| formula | case | method | remark | quadrupole coupling eQVzz/h of ²⁷Al [MHz] | net spin on the atom (in its Voronoi cell) [electrons] |
|---|---|---|---|---|---|
| 2H-AlN | Al vacancy defect, charge -2, spin 1/2, about Cs symmetry, nucleus: Al with 4 N at 1.80 to 1.93 Å, 3.76 Å from the atom with the most spin, mean of 4 alike | r2SCAN on HSE06 geometries | - | -8.98 | -0.001 |
| α-Al2O3 | Al-site Ga, charge -1, spin 1/2, about C3 symmetry, nucleus: Al with 6 O at 1.85 to 1.99 Å, 4.92 Å from the atom with the most spin, mean of 3 alike | DD-PBE0 on HSE06 geometries | this charge is never the stable one | 2.28 | 0.001 |